Q: What does r2SCAN+rVV10 give for CrTiTe4 (P2/m)?
A: The volume per atom is 27 Å³/atom.

Task: estimate the r2SCAN+rVV10 result for La5Y3Te8 (R-3m, No. 166).
Answer: density of states at the Fermi energy including spin-orbit interaction 0.62 per eV per atom

Q: What does r²SCAN give for KGe2N3 (Cmc21)?
A: The ΔHf is -0.3 eV/atom.

Q: What does r²SCAN give for HfPd5Ge (P4/mmm)?
A: The abs. cross section per particle volume (small sphere in water, 400–700 nm) is 11 μm²/μm³ and the abs. cross section per particle volume (small sphere in water, 700–1350 nm) is 2.5 μm²/μm³.

Task: estimate the r²SCAN result for Cu5AuGe (Cmmm, No. 65).
Answer: reflectivity (450 nm) 52 %, reflectivity (550 nm) 65 %, reflectivity (633 nm) 70 % and reflectivity (650 nm) 71 %

Q: What does r2SCAN+U give for PtCrSbO6 (P42nm)?
A: The Bader volume averaged over Pt sites is 12.3 Å^3, the Bader volume averaged over Cr sites is 7.7 Å^3, the Bader volume averaged over Sb sites is 9.0 Å^3 and the Bader volume averaged over O sites is 11.4 Å^3.

Q: What does r2SCAN+rVV10 give for Rb2SiSe3 (C2/m, No. 12)?
A: The ΔHf is -1.1 eV/atom.

Task: estimate the r2SCAN+rVV10 result for C13H16FNO (P21, No. 4).
Answer: electron effective mass along a 2.5 m_0 and electron effective mass me* along the b direction 17 m_0

Q: What does r²SCAN give for CsH2PO3 (P21/c)?
A: The mean net atomic charge of Cs from Bader analysis is 0.91 e, the mean net atomic charge of H from Bader analysis is 0.03 e, the mean net atomic charge of P from Bader analysis is 3.65 e and the mean net atomic charge of O from Bader analysis is -1.54 e.

Task: estimate the r²SCAN result for Pd2CuAu4 (C2/m, No. 12).
Answer: stiffness matrix element C44 47.2 GPa, stiffness matrix element C55 32.4 GPa, stiffness matrix element C66 53.4 GPa, stiffness matrix element C15 -17.2 GPa, stiffness matrix element C25 1.4 GPa and stiffness matrix element C35 17.4 GPa

Q: What does r2SCAN shifted to the HSE06 gap give for Na3LiHf2Se6 (C2/m, No. 12)?
A: The index of refraction at 589 nm for light polarized perpendicular to the ab-plane is 2.61, the index of refraction for b-polarized light (589 nm) is 2.91 and the refractive index na at 589 nm is 2.93.

Task: estimate the r²SCAN result for Sc4SbSe2S (P2/m, No. 10).
Answer: Sc–S nearest-neighbor distance 2.64 Å, Sc–Se nearest-neighbor distance 2.70 Å and Sc–Sb nearest-neighbor distance 2.82 Å

Task: estimate the r²SCAN result for NbIrCuIn (F-43m, No. 216).
Answer: Bader volume averaged over Nb sites 13.8 Å^3, Bader volume averaged over Ir sites 21.8 Å^3, Bader volume averaged over Cu sites 12.9 Å^3 and Bader volume averaged over In sites 15.4 Å^3

Task: estimate the r²SCAN result for In5Ga5Sn (P-6m2, No. 187).
Answer: abs. cross section per particle volume (small sphere in water, 400–700 nm) 3.8 μm²/μm³ and abs. cross section per particle volume (small sphere in water, 700–1350 nm) 1.1 μm²/μm³

Q: What does r2SCAN+rVV10 give for CsYS4 (P4/nbm, No. 125)?
A: The Cs 5p orbital occupancy per atom is 6.0, the centroid of the occupied Cs 5p PDOS (E_VBM = 0) is -9.02 eV, the Y 4d orbital occupancy per atom is 1.8, the S 3p orbital occupancy per atom is 4.5 and the centroid of the occupied S 3p PDOS (E_VBM = 0) is -3.47 eV.

Q: What does r2SCAN+rVV10 give for SrTeO3 (R-3)?
A: The Te–O nearest-neighbor distance is 1.88 Å and the Sr–O nearest-neighbor distance is 2.48 Å.

Q: What does r²SCAN give for Fe4CoGa (P4/mmm, No. 123)?
A: The color coordinate L* is 79, the CIE 1976 a* coordinate is -1, the CIELAB b* is 3 and the CIE 1976 a,b chroma is 3.

Task: estimate the r²SCAN result for La2AgGa2 (C2/m).
Answer: color coordinate L* 78, CIE 1976 a* coordinate -1, CIELAB b* 2 and CIE 1976 a,b chroma 2

Task: estimate the r²SCAN result for Mg3Mo2Al18 (Fd-3m, No. 227).
Answer: ΔHf -0.2 eV/atom

Task: estimate the r²SCAN result for Er2Fe17C3 (R-3m).
Answer: mean net atomic charge of Er from Bader analysis 1.71 e, mean net atomic charge of Fe from Bader analysis 0.05 e and mean net atomic charge of C from Bader analysis -1.43 e

Task: estimate the HSE06 result for CaVAs2O7 (P21/c, No. 14).
Answer: largest sphere-integrated V moment magnitude 0.71 μ_B

Task: estimate the r2SCAN+rVV10 result for HgZn3Te4 (Pmn21, No. 31).
Answer: ∂Eg/∂p 80.6 meV/GPa, theoretical change in band gap per unit volumetric strain -4.01 eV, theoretical direct band gap deformation potential ∂Eg,dir/∂ln V -4.01 eV and bulk modulus (K) 49.7 GPa

Q: What does r2SCAN+rVV10 give for PmPuBr5 (P21/m, No. 11) (remark: 4f levels left out)?
A: The energy above hull (E_hull) is 0.0 meV atom⁻¹, the density is 6.10 g cm⁻³ and the total moment (4f moments not included) is 6 μB per formula unit.

Task: estimate the r²SCAN result for LaPdAu4 (P-6m2, No. 187).
Answer: spectral width of the hyperbolic regime 0.00 eV and average interband ε₂ between 800 and 2500 nm 40

Q: What does r2SCAN+U give for Ca3Mg2Fe(CO3)6 (P-1, No. 2)?
A: The C–O nearest-neighbor distance is 1.28 Å, the Mg–O nearest-neighbor distance is 2.08 Å, the Fe–O nearest-neighbor distance is 2.09 Å and the Ca–O nearest-neighbor distance is 2.36 Å.

Q: What does r2SCAN+rVV10 give for Ag2BiTe3 (Cmcm, No. 63)?
A: The color coordinate L* is 80, the CIE 1976 a* coordinate is 2, the CIELAB b* is 0.00 and the CIE 1976 a,b chroma is 2.

Q: What does r²SCAN give for AgBi(SO4)2 (R-3, No. 148)?
A: The mh* (ab plane) is 4.1 m_0 and the effective mass of holes in the c direction is 2.7 m_0.

Q: What does r²SCAN give for CoAuTe2 (R-3m, No. 166)?
A: The density of states at the Fermi energy including spin-orbit interaction is 0.28 per eV per atom.

Q: What does r²SCAN give for K2NaZnB5O10 (C2/c)?
A: The electron DOS effective mass is 0.57 m_0, the conduction-band effective DOS at 300 K is 1.1e+19 per cm³, the energy distance from the lowest conduction band to the next is 0.20 eV, the effective mass (holes) is 11 m_0, the hole DOS effective mass is 12 m_0 and the effective valence band density of states (300 K) is 1e+21 per cm³.

Task: estimate the r²SCAN result for Sr2RhAu3Ga4 (P-4m2, No. 115).
Answer: stiffness matrix element C11 107 GPa, stiffness matrix element C12 48.9 GPa, stiffness matrix element C13 78.9 GPa, stiffness matrix element C33 109 GPa, stiffness matrix element C44 38.4 GPa and stiffness matrix element C66 2.6 GPa

Q: What does r²SCAN give for Zr2PtAu (P21/m)?
A: The stiffness matrix element C11 is 249 GPa, the stiffness matrix element C12 is 124 GPa, the stiffness matrix element C13 is 112 GPa, the stiffness matrix element C22 is 245 GPa, the stiffness matrix element C23 is 155 GPa and the stiffness matrix element C33 is 184 GPa.

Task: estimate the r²SCAN result for VNi5Pt6 (Cmmm, No. 65).
Answer: V 3d partial density of states at the Fermi level per eV per V atom 0.72, Ni 3d partial density of states at the Fermi level per eV per Ni atom 1.12 and Pt 5d partial density of states at the Fermi level per eV per Pt atom 0.47